DFT results

Formula	Symmetry	Functional	Dimensionless screened Coulomb repulsion μ
CaYIr4	F-43m	a calculation of the electrons' pair interaction (RPA screening on LDA's bands)	0.49